Simulation summary

formula  space group  method  G$_H$ [GPa]  VRH-averaged elastic modulus E [GPa]  elastic constant C$_{11}$ [GPa]  elastic constant C$_{12}$ [GPa]  elastic constant C$_{13}$ [GPa]  elastic constant C$_{33}$ [GPa]
W$_2$AuAl$_5$  P4/mmm  PET-OMAD-S (machine-learned potential)  75.99  196.7  233.2  173.9  85.86  277.9